DFT results

| Compound | Symmetry | Case | measured | Method | Remark | Result |
|---|---|---|---|---|---|---|
| cubic double perovskite Ba2CdOsO6 | - | under 3 GPa pressure | - | r2SCAN | - | cell volume per atom 14.1 Å³ per atom |
| W3Co3Ge2Si | P-6, hexagonal | - | - | PBEsol | - | cell volume per atom 12.9 Å³ per atom |
| titanium(IV) oxide | P3121, trigonal | - | TiO2 (rutile, P42/mnm): static permittivity = 100 (ceramic) | PBE | - | low-frequency dielectric constant 8.5 |
| Y4Sb2Te3 | P-43m, cubic | - | - | SCAN | doubtful: it includes the strain energy of another functional's geometry | ΔH_f -0.89 eV/atom |
| TiFe5Co6 | P2/m | +1.5% shear strain between [001] and [010] | - | LDA | doubtful | average DOS within approximately ±0.4 eV of the Fermi level 1.071 states/eV per atom; spin polarization P close to the Fermi level -49.07 % |
| RhIrO4 | Cmmm, orthorhombic | biaxial ε_∥ = -1%, (100) plane | - | PW91 | - | average DOS within approximately ±0.2 eV of the Fermi level 0.535 states/eV per atom; strain energy per atom 4.210 meV atom⁻¹; mean in-plane stress σ_∥ (positive = tensile) -6.484 GPa |
| Ga2NP | P-4m2, tetragonal | - | - | PBEsol | - | ΔH_f -0.28 eV/atom |
| ordered Hg0.5Zn0.5Se | P3m1, trigonal | - | - | PBEsol | - | cell volume per atom 25.6 Å³ per atom |
| VNbCSi | R3m, rhombohedral | biaxially strained by -1.5% in the (0001) plane, cell otherwise fixed | - | LDA | - | average DOS within approximately ±0.2 eV of the Fermi level 0.920 states/eV per atom; average Fermi velocity 3.380 10⁵ m/s |
| IrPt | Cmmm, orthorhombic | - | - | r2SCAN | - | cell volume per atom 15.1 Å³ per atom |
| PtPdNi2 | I4/mmm, tetragonal | - | - | PBE | - | mass density 13.07 g/cm^3; nearest-neighbor distance averaged over all atoms 2.636 Å; unit-cell parameter a 3.837 Å; c-axis lattice parameter 7.227 Å; ⟨d⟩ from the Pt site to its 12 NNs 2.661 Å |
| zinc tin nitride | P-6m2, hexagonal | - | - | PBE | - | average DOS within approximately ±0.2 eV of the Fermi level 0.271 states/eV per atom; average Fermi velocity 2.958 10⁵ m/s |
| fcc copper | - | - | a = 3.61 Å (cubic) | PBEsol | - | nearest-neighbor distance averaged over all atoms 2.523 Å; unit-cell parameter a 3.568 Å; ⟨d⟩ from the Cu site to its 12 NNs 2.523 Å |
| BaCu3O4 | Cmmm | +3.6% shear strain between [100] and [001] | - | LDA | - | nearest-neighbor distance averaged over all atoms 2.001 Å; shortest center-to-vertex distance in the Cu coordination polyhedron 1.887 Å; distance from Cu to its farthest first-shell neighbor 1.926 Å |
| Zn3HgSTe3 | Pmm2 | - | - | LDA | - | ΔH_f -0.42 eV/atom |
| Mg3SSeTe | P3m1, trigonal | - | - | PW91 | - | bulk elastic modulus 42 GPa |
| Bi2Se2Te | - | isolated sheet | - | HSE06@PBE | - | electron affinity (EA) 4.44 eV |
| ordered Sn0.2Si0.8C | R3m, rhombohedral | [11-20] axis strained uniaxially by +3% | - | LDA | - | reciprocal of the direction-averaged inverse hole effective mass 0.608 mₑ; strain energy per atom 12.40 meV atom⁻¹; uniaxial stress (tension positive) 11.72 GPa |
| Sn5Cu3O8 | P4mm, tetragonal | biaxial ε_∥ = -0.75%, (001) plane | - | rev-vdW-DF2 | - | calculated bandgap energy 0.00 eV |
| Y2C3 | I-43d | - | - | LDA | - | average DOS within approximately ±0.4 eV of the Fermi level 0.352 states/eV per atom |
| Mg2LaTaO6 | C2/m, monoclinic | - | - | SevenNet-l3i5+D3(BJ) (machine-learned potential) | - | ΔH_f -2.89 eV/atom |
| trigonal Se | P3121 | +2% biaxial strain in the (0001) plane | unstrained Se (P3121): band gap = 1.8 eV (0 K) | rVV10 | - | calculated bandgap energy 0.71 eV |
| Ca2Cr2O5 | Pbam, orthorhombic | - | - | r2SCAN | not the ground state; doubtful | largest local spin magnetic moment μ_spin 2.291 μB |
| BaPt5 | P6/mmm, hexagonal | biaxial ε_∥ = -0.5%, (11-20) plane | - | PBEsol | - | cell volume per atom 18.9 Å³ per atom |
| Dy2Ni3Si6 | Cmmm, orthorhombic | - | - | PBE | - | ΔH_f -0.46 eV/atom |
| Ti2MoCN2 | P3m1, trigonal | - | - | PET-OMAD-S (machine-learned potential) | - | frequency of the lowest Γ-point optical mode (negative values denote imaginary frequencies) 126.3 1/cm |
| ScGe2SbTe5 | P3m1, trigonal | biaxial ε_∥ = +1.2%, (0001) plane | - | HSE06 | - | calculated bandgap energy 0.62 eV |
| Fe2Ni | I4/mmm, tetragonal | - | - | MACE-MPA-0 (machine-learned potential) | - | cell volume per atom 11.6 Å³ per atom |
| CsPdNiF5 | Imma | - | - | PBE+U | - | ΔH_f -2.26 eV/atom |
| KBiHf2O6 | Fm-3m | - | - | LDA | - | cell volume per atom 13.3 Å³ per atom |
| Mg5Cd2O7 | I4/mmm | - | - | PBE | - | CBM effective mass 0.26 mₑ |
| Co2GePd2Si5 | P4mm | - | - | PBEsol | - | cell volume per atom 12.9 Å³ per atom |